First-principles data

[r2SCAN+rVV10] Ca2Cu2Br (space group P63/mmc): ΔHf = -0.8 eV atom⁻¹
[r2SCAN+rVV10] GaTeI (space group P2₁/c): total (electronic + ionic) dielectric constant = 9